DFT results

DFT (PBEsol) predicts that the band of the bend of OH bonded to Mo (one mode per cell) at the reacting site before the step O-MoCl3(OH)* + H2O → O-MoCl2(OH)2* + HCl (earlier: MoCl5 binds at O-H and loses Cl as HCl, then H2O replaces the grafted group's Cl with OH, releasing HCl) on α-cristobalite SiO2(101) surface with 4.9 single silanol groups per nm² (1.6 nm² cell) (remark: such values missed their lab check in r2SCAN+rVV10) has a ν̃_harm of 1187 cm-1.